Calculated properties

When the reaction Sc(Me-amd)3(g) + 3 Al(CH3)3(g) → Al3Sc(s) + 3 CH3CHNCH3(g) + 9/2 C2H4(g) + 3 HCN(g) + 6 H2(g) (Me-amd: N,N'-dimethylacetamidinate) is calculated with ωB97M(2) with measured sublimation enthalpies and rev-vdW-DF2's formation energy of the solid (remark: the same calculation in ωB97M-V missed its lab check), the enthalpy change of the reaction at 298 K is 11.69 eV.
When the deposition of NiSi2(s) from Ni(PF3)4(g) and 2 SiH3N(CH3)2(g), releasing 4 PF3(g), 2 CH3NCH2(g) and 4 H2(g) is calculated with ωB97M(2) with measured sublimation enthalpies and rev-vdW-DF2's formation energy of the solid (remark: the same calculation in ωB97M-V missed its lab check), the enthalpy change of the reaction at 298 K is 5.15 eV.
We ran CCSD(T) with measured sublimation enthalpies on the reaction Mo(CH2CHCH2)4(g) + 2 chd(g) → Mo(s) + 2 C6H6(g) + 4 CH3CHCH2(g) (chd: 1,3-cyclohexadiene) and found that its enthalpy change of the reaction at 298 K is -2.98 eV.
When the reaction Ir(acac)(CO)2(g) → Ir(s) + 3/2 C2H4(g) + 4 CO(g) + 1/2 H2(g) (acac: acetylacetonate) is calculated with CCSD(T) with measured sublimation enthalpies, the enthalpy change of the reaction at 298 K is 3.19 eV.
We ran ωB97M(2) with measured sublimation enthalpies and rev-vdW-DF2's formation energy of the solid on the reaction 3 Al(N(CH3)2)3(g) + Ni(CH2CHCH2)Cp(g) → NiAl3(s) + 17/5 CpH(g) + 9 HCN(g) + 173/10 H2(g) (remark: the same calculation in ωB97M-V missed its lab check) and found that its enthalpy change of the reaction at 298 K is 19.79 eV.
When the reaction 1/2 [RhCl(CO)2]2(g) + 3/2 H2O2(g) → Rh(s) + 2 CO2(g) + HCl(g) + H2O(g) is calculated with CCSD(T) with measured sublimation enthalpies, the enthalpy change of the reaction at 298 K is -5.31 eV.
When the reaction RuOF4(g) + 3 CO(g) → Ru(s) + 2 CF2O(g) + CO2(g) is calculated with ωB97M(2) with measured sublimation enthalpies (remark: the same calculation in ωB97M-V missed its lab check), the enthalpy change of the reaction at 298 K is -5.22 eV.
When the reaction 3 Rh(CH2CHCH2)(CO)2(g) + 8 SiH2I2(g) → Rh3Si4(s) + 4 SiI4(g) + 3 CH3CHCH2(g) + 6 CO(g) + 13/2 H2(g) is calculated with CCSD(T) with measured sublimation enthalpies and rev-vdW-DF2's formation energy of the solid, the enthalpy change of the reaction at 298 K is -6.06 eV.
When the reaction W((CH3)3CN)2(N(CH3)2)2(g) + Si2H6(g) → WSi2(s) + 2 CH3C(CH2)CH3(g) + 2 CH3NCH2(g) + 2 H2(g) + 2 NH3(g) is calculated with ωB97M-V with measured sublimation enthalpies and rev-vdW-DF2's formation energy of the solid (remark: this method missed its lab check), the enthalpy change of the reaction at 298 K is 0.20 eV.
We ran ωB97M-V with measured sublimation enthalpies and rev-vdW-DF2's formation energy of the solid on the reaction 1/2 [RuF5]2(g) + 9/2 SiH3Cl(g) → RuSi(s) + 5/4 SiF4(g) + 9/4 SiCl2(g) + 27/4 H2(g) (remark: this method missed its lab check) and found that its enthalpy change of the reaction at 298 K is -9.80 eV.
We ran ωB97M(2) with measured sublimation enthalpies and rev-vdW-DF2's formation energy of the solid on the reaction Co(CH2CHCH2)(CO)3(g) + 2 SiH3N(CH3)2(g) → CoSi2(s) + CH3CHCH2(g) + 2 HN(CH3)2(g) + 3 CO(g) + 3/2 H2(g) (remark: the same calculation in ωB97M-V missed its lab check) and found that its enthalpy change of the reaction at 298 K is 2.23 eV.
We ran CCSD(T) with measured sublimation enthalpies and rev-vdW-DF2's formation energy of the solid on the reaction Ti(N(CH3)2)4(g) + 2 SiH2I2(g) → TiSi2(s) + 4 CH3NCH2(g) + 2 H2(g) + 4 HI(g) and found that its enthalpy change of the reaction at 298 K is 6.28 eV.